| Compound | Case | Theory | Remark | Result |
|---|---|---|---|---|
| rupture of the Si–N linkage of the SiF₂-NH moiety in a ring-shaped silicon nitride model cluster, SiF₂NH(SiH₂NH)₃, by HF in water | plus 3 explicit H2O, etchant conc. 1 M, proceeding associatively | ωB97M-V/C-PCM//B3LYP-D4 | this method missed its lab check | Gibbs free energy change for forming the third intermediate (adduct) from the isolated reactants at 25 °C 11.6 kJ/mol; ΔG(INT4) vs. separated reactants (adduct, 25 °C) 12.6 kJ/mol; ΔG_TS4 relative to the sum of the isolated reactants (transfer of 3 H, T = 25 °C) 36.8 kJ/mol; free energy of intermediate 5 (adduct) at 25 °C with respect to the separated reactants -51.7 kJ/mol; G_rel of the 5th TS (Si-N bond scission, T = 25 °C, referenced to separated reactants) -16.0 kJ/mol; Gibbs energy ΔG of the post-reactive complex relative to the reactants at infinite separation (25 °C) -48.6 kJ/mol |
| non-crystalline In-Zn oxide of metal composition In:Zn = 1:2 | In atom (bonded to 6 O at 2.11 to 2.27 Å) (the higher in coupling of 2 such), pristine, quenched model 3 | HSE06 on r2SCAN geometries | such values missed their lab check, which had only other elements; a learned potential made the glass | quadrupole coupling constant C_Q of ¹¹⁵In 193 MHz |
| non-crystalline In-Ga oxide of metal composition In:Ga = 3:1 | O atom (bonded to 4 In; 3.89 Å from the defect) at an O vacancy with one H 3.2 Å away (charge -1; as H on metal; the missing O was bonded to 4 In; the metals nearest to the vacant site are In at 1.8 Å, In at 1.8 Å, In at 2.4 Å, In at 3.8 Å and In at 3.8 Å) | HSE06 on r2SCAN geometries | such values missed their lab check; a learned potential made the glass; metals trap two of the electrons, and in HSE06 such forms are almost never as stable as charge +1; the sign means little, as η is near 1 | nuclear quadrupole coupling constant C_Q of ¹⁷O 2.25 MHz |
| the reactant complex of the gas-phase silylation Ni(dmap)2 + SiH2Cl2 → Ni(SiHCl2)(dmap) + Hdmap | singlet; Hdmap: 1-dimethylamino-2-propanol, dmap: 1-dimethylamino-2-propoxide | PBE0-D3(BJ)//ωB97X-D3(BJ) | not checked against measurements; spin-contaminated | enthalpy relative to the separated reactants at 298 K -45.9 kJ/mol |
| hydroxylated hexagonal La₂O₃(0001) (10.0 OH nm⁻²) | reaction O-Hf(NMe2)3* + H2O → O-Hf(NMe2)2(OH)* + HNMe2 (co-reactant's ligand exchange; following O-H* + Hf(NMe2)4 → O-Hf(NMe2)3* + HNMe2; the grafted Hf is bonded to one O and two OH of the surface), surface cell area 1.20 nm² | RPBE//r2SCAN+rVV10 | r2SCAN+rVV10 missed its lab check on barriers; a higher saddle may lie on the way; the saddle covers only a later part of the step; the saddle covers only part of the step | backward barrier from the adsorbed products 0.00 eV |
| hydroxylated (11̄02) surface of α-Al₂O₃ with OH coverages of 4.1 nm⁻² (terminal) and 4.1 nm⁻² (bridging) | surface Al atom (bonded to 5 O, and to O of the adsorbate; 1.7 Å below the adsorbate-free surface's top heavy atom) beside intact adsorbed MeOH, surface coverage 0.82 nm⁻² | r2SCAN+rVV10 | - | shortest Al–O bond 1.78 Å; largest bonded Al–O distance 1.99 Å; Al–O(ads) bond length 1.92 Å |
| Al(CH₃)(ads) on Ir(100) | 1.19 nm² surface supercell | optB88-vdW//rev-vdW-DF2 | not checked against measurements; a forced packing, past saturation | mean energy of formation per adsorbate from Al(s), CH₄(g) and H₂(g) at 10.9 per nm² -1.57 eV; mean energy of formation per adsorbate from Al(s), CH₄(g) and H₂(g) at 11.8 per nm² -1.22 eV; mean energy of formation per adsorbate from Al(s), CH₄(g) and H₂(g) at 13.4 per nm² -0.49 eV |
| amorphous In-Ga-Zn oxide (In:Ga:Zn = 2:1:2) | Zn atom (bonded to 4 O; 3.24 Å from the defect) at interstitial H (charge -1; as H on metal; nearest metals Zn at 1.7 Å, Ga at 2.0 Å, Zn at 2.0 Å, Ga at 3.1 Å and Zn at 3.2 Å) | DFT (r2SCAN) | not checked against measurements; a learned potential made the glass; usually not the lowest form at this charge; without the cell's charged background, about 0.2 eV higher per unit of positive charge; with the core hole its sign may differ | Zn 1s binding energy shift in the initial-state approximation, relative to the Zn mean in the pristine film 0.29 eV; ΔEB(Zn 1s, initial state) with respect to the same site in the defect-free cell 0.16 eV |
| aqueous cleavage of the Si-H bond of SiH-H at an edge of a ten-atom, H-capped silicon cage mimicking a (100) face, by HF₂⁻ | plus 3 explicit H2O, etchant conc. 1 M, proceeding associatively | r2SCAN-D4/SMD//B3LYP-D4 | this method missed its lab check | ΔG‡ at 25 °C (maximum rise in G from the reactants or any prior minimum) 77.7 kJ/mol; log10 of the pseudo-first-order Eyring rate constant per bond in s⁻¹ at 25 °C and 1 mol/L etchant -0.8 |
| the gas-phase oxidative addition RuCl4 + N2H4 → Ru(NH2)2Cl4 | - | transition-state theory with Eckart tunneling on r2SCAN-D4//ωB97X-D3(BJ) | the same calculation in ωB97M-V missed its lab check on rates; a ground state's spin is unsure; spin-contaminated; needs a change of spin, so may be far slower; may be far slower at low pressure; the pair may be trapped as a complex | common logarithm of the limiting high-pressure second-order rate constant in cm³/(molecule·s) at 100 °C via the triplet pathway -11.2; common logarithm of the limiting high-pressure second-order rate constant in cm³/(molecule·s) at 200 °C via the triplet pathway -11.7; common logarithm of the limiting high-pressure second-order rate constant in cm³/(molecule·s) at 300 °C via the triplet pathway -11.9; common logarithm of the limiting high-pressure second-order rate constant in cm³/(molecule·s) at 400 °C via the triplet pathway -12.0 |
| SnF₄(001) surface | reaction Sn(acnac)* + 3 F* → Sn vacancy + SnF3(acnac)(g) (acnac = 4-iminopent-2-en-2-olate) at a top Sn atom (originally bonded to 6 F), surface unit cell of 1.65 nm² | r2SCAN+rVV10 | not checked against measurements | E_des(etch product) 4.65 eV |
| In on Hf's site near the interface of amorphous HfO2 on amorphous InGaZn4O7 | 1.1 Å into the amorphous HfO2 from interface 2, at a site bonded to 6 O | hybrid DFT (HSE06) | one site in one model; a metastable level; involves a charge at which the stack's own anions bond to each other; this method missed its lab check | E(+1/0) − EV, with EV of amorphous InGaZn₄O₇ 1.69 eV; E_CBM(a-InGaZn₄O₇) − ε(+1/0) 0.78 eV; E(+1/0) − EV, with EV of amorphous HfO₂ 1.68 eV; E_CBM(a-HfO₂) − ε(+1/0) 3.88 eV |